Simulation summary

RbGaBr6 (P1, no. 1) by DD-r²SCANH -> theoretical smallest valence-to-conduction band gap at the same k-point 5.075 eV
Mg3ZnSe4 (R-3m), at 2.5 GPa by DFT-HSE06 -> theoretical smallest valence-to-conduction band gap at the same k-point 2.258 eV
Al3P2As (I-4m2, no. 119), biaxially strained by +1.5% in the (001) plane, cell otherwise fixed by DFT-HSE06 -> theoretical smallest valence-to-conduction band gap at the same k-point 2.610 eV, energy relative to the unstrained structure 5.496 meV atom⁻¹, mean in-plane stress (negative in compression) 2.748 GPa
PbCdSnS3 (P3m1) by HSE03 -> theoretical smallest valence-to-conduction band gap at the same k-point 0.731 eV
Sr3CaSe8 (P2, no. 3), uniaxial strain ε = +0.8% along [001] by DFT-HSE06 -> theoretical smallest valence-to-conduction band gap at the same k-point 1.461 eV, energy relative to the unstrained structure 0.176 meV atom⁻¹, stress along the uniaxial loading direction (positive for tension) 0.233 GPa
CdZnHg2STe3 (Amm2), -1.6% biaxial strain in the (001) plane by DFT-HSE06 -> theoretical smallest valence-to-conduction band gap at the same k-point 0.642 eV, energy relative to the unstrained structure 2.675 meV atom⁻¹, mean in-plane stress (negative in compression) -0.828 GPa
YScAlN3 (P3m1, no. 156), +1.6% strain along the [1-100] axis, no transverse cell relaxation by DFT (LDA) -> theoretical smallest valence-to-conduction band gap at the same k-point 1.431 eV
SrPbTi2O6 (Pmm2) by LC-ωPBE -> theoretical smallest valence-to-conduction band gap at the same k-point 8.550 eV
Sc2InN3 (I4/mmm, no. 139), ε_biax = +1.5% in the (001) plane by GW (G0W0 from HSE06) -> theoretical smallest valence-to-conduction band gap at the same k-point 1.726 eV
BaCaAs2 (P-6m2, no. 187) by DFT-HSE06 -> theoretical smallest valence-to-conduction band gap at the same k-point 1.130 eV
MgZn5S4Se2 (P3m1, no. 156), ε_biax = +1% in the (0001) plane by DFT-HSE06 -> theoretical smallest valence-to-conduction band gap at the same k-point 2.764 eV
Sc2Se2Te (Immm), +1.5% biaxial strain in the (100) plane, other dimensions held by DFT-HSE06 -> theoretical smallest valence-to-conduction band gap at the same k-point 2.151 eV
HfSSe (P3m1, no. 156), ε_biax = -2% in the (0001) plane by HSE06+D3(BJ) -> theoretical smallest valence-to-conduction band gap at the same k-point 1.642 eV, energy relative to the unstrained structure 9.848 meV atom⁻¹, mean in-plane stress (negative in compression) -3.626 GPa
HfZr2O6 (Cm) by TPSSh -> theoretical smallest valence-to-conduction band gap at the same k-point 5.133 eV
SrMg2Bi2 (I4/mmm, no. 139), biaxially strained by +2% in the (001) plane, cell otherwise fixed by DFT-HSE06 -> theoretical smallest valence-to-conduction band gap at the same k-point 0.323 eV, energy relative to the unstrained structure 6.401 meV atom⁻¹, mean in-plane stress (negative in compression) 1.580 GPa
BaZnOS (P6_3mc, no. 186) by DFT-HSE06 -> theoretical smallest valence-to-conduction band gap at the same k-point 3.626 eV